Formula & System & Functional & Remark & Lower estimate of log10 of the relative uptake rate, Cu(100) vs. SiO$_{2}$, at T = 150 °C & Lower estimate of log10 of the relative uptake rate, Cu(100) vs. SiO$_{2}$, at T = 250 °C & Lower estimate of log10 of the relative uptake rate, Cu(100) vs. SiO$_{2}$, at T = 350 °C & Upper limit of log10 of the uptake rate on Cu(100) over that on SiO$_{2}$ at 150 °C & Upper limit of log10 of the uptake rate on Cu(100) over that on SiO$_{2}$ at 250 °C & Upper limit of log10 of the uptake rate on Cu(100) over that on SiO$_{2}$ at 350 °C \\
\hline
pristine Cu(100) compared to a-SiO$_{2}$ with a surface OH density of 4.1 per nm² & initial uptake of RuO4 with no inhibitor, precursor partial pressure 10 Pa & transition-state theory on rev-vdW-DF2//r2SCAN+rVV10 (no better than guessing on published processes) & this method missed its lab check on sticking probabilities; first steps on ideal surfaces, not a film's selectivity; one patch of a glass that a learned potential made; the limits are for a further step that takes 1 s or no time; the slab has a lower form; this approach missed its lab check on selectivity; uptake on Cu(100) may be too high & 12.2 & 10.7 & 9.6 & 24.7 & 23.1 & 21.9 \\